Task: estimate the LAK on r2SCAN geometries result for an In atom (bonded to 5 O at 2.05 to 2.19 Å) in glassy InGaZnO4 (undefected host, quenched structure no. 3) (remark: such values missed their lab check, which had only other elements; a learned potential made the glass; the sign means little, as η is near 1).
Answer: ¹¹⁵In quadrupolar coupling constant C_Q 114 MHz